DFT results

Formula  Symmetry  System  Theory  Remark  Result  expt.
La2TiIr4Ge3  P-4m2  neutral titanium antisite on the germanium site (Ti_Ge) (4-fold site), 30-atom cell  DFT (r2SCAN)  doubtful: the average over energy may be far from the value at the Fermi level itself, and can even change the other way  density of states within about 0.4 eV of the Fermi level 0.628 states/eV per atom  -
Ir4Rh  C2/m  platinum incorporated on the rhodium sublattice (Pt_Rh), 1 in 6  optPBE-vdW  doubtful: it includes the strain energy of another functional's geometry  substitution energy 0.3 eV  -
IrRhZn4Si2  P-6m2  (11-20)-oriented surface, 6.0 Å film  DFT (PBEsol)  doubtful: the cell's symmetry or starting geometry may have kept it from a lower structure  work function 4.8 eV  -
TaRu3Co2Al4  Amm2  (010) surface, 4.2 Å film  DFT (PBEsol)  -  mean distance to the nearest neighbour 2.496 Å; distance between the film's outermost nuclei 2.629 Å; shortest distance between two atoms 2.394 Å  -
Sr4Zr4O11  P1  neutral vacant strontium site (Va_Sr) (site 1 of 4), 38-atom cell  hybrid DFT (HSE06)  -  mean outward shift of the defect site's first shell of neighbours 0.205 Å; largest shift of a host atom 0.333 Å  -
Fe3Co3Ni  R3m  -  SevenNet-l3i5 (machine-learned potential)  -  elastic constant C44 87.23 GPa; Poisson's ratio (Hill average) 0.281; longitudinal speed of sound in a polycrystal 6.179 km/s; transverse speed of sound in a polycrystal 3.411 km/s; elastic Debye temperature 509.4 K  -
BaO6Cl2  Fdd2  -  DFT (PBEsol)  -  energy of formation -0.9 eV per atom  BaO6Cl2 (phase not stated): formation enthalpy -762.7 kJ/mol (298 K)
Ta2Pt2Se5Te3  P3m1  neutral Li interstitial, 36-atom cell  r²SCAN+D3(BJ)  -  largest shift of a host atom 0.119 Å  -